A calcium-on-strontium antisite defect in monoclinic Ca<sub>5</sub>SrS<sub>6</sub> (C2/m) (in the growth regime where the defect forms most readily) was studied in r2SCAN with HSE06 band edges, where its ΔE<sub>f</sub>(q = +2) with the Fermi energy at the VBM equals 0.82 eV and its ΔE<sub>f</sub>(q = 0) with the Fermi energy at the VBM equals -0.09 eV.

Within r2SCAN with HSE06 band edges, a substitutional terbium impurity at the magnesium site in hexagonal MoMgN<sub>2</sub> (P6<sub>3</sub>/mmc) (in the growth regime where the defect forms most readily) (remark: further charges may be stable) is found to have a ΔE<sub>f</sub>(q = +1) with the Fermi energy at the VBM of 1.08 eV and a ΔE<sub>f</sub>(q = 0) with the Fermi energy at the VBM of 2.28 eV.

A gallium-on-selenium antisite defect in orthorhombic Ga<sub>2</sub>BaSe<sub>4</sub> (Cccm) (8k site at (0.25, 0.25, 0.16), growth conditions most favorable to the defect) was studied in r2SCAN+rVV10 with HSE06 band edges (remark: further charges may be stable), where its ΔE<sub>f</sub>(q = +3) with the Fermi energy at the VBM equals -0.44 eV, its ΔE<sub>f</sub>(q = +2) with the Fermi energy at the VBM equals 0.09 eV, its ΔE<sub>f</sub>(q = +1) with the Fermi energy at the VBM equals 0.64 eV, its ΔE<sub>f</sub>(q = 0) with the Fermi energy at the VBM equals 2.49 eV, its ΔE<sub>f</sub>(q = -1) with the Fermi energy at the VBM equals 4.57 eV and its ΔE<sub>f</sub>(q = -2) with the Fermi energy at the VBM equals 7.39 eV.

Within r2SCAN with HSE06 band edges, a substitutional bromine impurity at the selenium site in orthorhombic Pd<sub>3</sub>Ta<sub>2</sub>Se<sub>8</sub> (Pbam) (Wyck. 4h, x/a = 0.07, y/b = 0.38, z/c = 0.5, allowed chemical potentials that minimize the defect's E<sub>f</sub>) is found to have a ΔE<sub>f</sub>(q = +1) with the Fermi energy at the VBM of -0.12 eV, a ΔE<sub>f</sub>(q = 0) with the Fermi energy at the VBM of 0.72 eV and a ΔE<sub>f</sub>(q = -1) with the Fermi energy at the VBM of 2.23 eV.